DFT results

Task: estimate the PBE0-D3(BJ) result for the gas-phase reaction RuO4 → RuO3 + O (remark: not checked against measurements).
Answer: bond dissociation enthalpy at 298 K 372.8 kJ/mol and reaction entropy at a temperature of 298 K and a pressure of 1 bar 162 J/(mol K)